DFT results

PBE0 run on α-quartz SiO2, substitutional Al impurity at the Si site neighboring a substitutional Zr impurity at the Si site (Al_Si–Zr_Si) finished: transition level above valence band (0/-1) = 2.01 eV
PBE0 run on wurtzite AlN, substitutional C impurity at the N site neighboring a substitutional Mg impurity at the Al site (C_N–Mg_Al) (remark: C_N–Mg_Al(+5) can rearrange into a lower defect; C_N–Mg_Al(+5) may not be converged; C_N–Mg_Al(+4) can rearrange into a lower defect; C_N–Mg_Al(+4) may not be converged) finished: transition level above valence band (+5/+4) = 0.39 eV